DFT results

- silanol-terminated SiO2 (α-cristobalite, (101) face) with 4.9 single ≡Si–OH sites per nm², surface O atom (bonded to Si, and to Sr of the adsorbate; 0.3 Å below the adsorbate-free surface's top heavy atom) beside reacted Sr(C5Me5)2 (split into C10H15Sr (on O) and C10H16 (with H from the slab, with no bond to the surface)), coverage 0.61 per nm²: PBEsol ΔSCF on r²SCAN+rVV10 geometries (remark: its lab check passed, but had no case like this; other products may be lower) O 1s BE (vs. E_vac of the adsorbate-free surface, one-point calibration to experiment) 535.16 eV, O 1s relative binding energy (substrate line set to zero) -2.79 eV
- hydroxylated wurtzite ZnO(0001) (5.6 bridging OH/nm²), surface O atom (bonded to H and 2 Zn; 0.1 Å above the adsorbate-free surface's top heavy atom; one of 2 alike) beside the adsorbed product of the step O-H* + Hf(NMe2)4 → O-Hf(NMe2)3* + HNMe2, coverage 0.92 per nm²: PBEsol ΔSCF on r²SCAN+rVV10 geometries (remark: its lab check passed, but had no case like this; the slab has an unscreened polarization field; the slab's own field lowers the top's lines by roughly 0.2 eV against the substrate's; the product may have lower forms) O 1s BE (vs. E_vac of the adsorbate-free surface, one-point calibration to experiment) 534.15 eV, O 1s relative binding energy (substrate line set to zero) 0.63 eV
- hydroxylated m-HfO2(-111) slab with 2.3 singly coordinated and 2.3 bridge-bonded OH groups per nm² of surface, surface O atom (bonded to Hf, and to Sn of the adsorbate; level with the adsorbate-free surface's top heavy atom) beside the adsorbed product of the step O-H* + O-Sn(NMe2)3* → (O)2Sn(NMe2)2* + HNMe2 (earlier: Sn(NMe2)4 binds at O-H and loses NMe2 as HNMe2), coverage 0.76 per nm²: r²SCAN ΔSCF on r²SCAN+rVV10 geometries (remark: its lab check passed, but had no case like this; the product may have lower forms) O 1s BE (vs. E_vac of the adsorbate-free surface, one-point calibration to experiment) 534.79 eV, O 1s relative binding energy (substrate line set to zero) -0.42 eV, initial-state part of BE(O 1s) − BE(substrate O 1s) -0.46 eV, screening component of the substrate-referenced oxygen 1s binding-energy shift 0.04 eV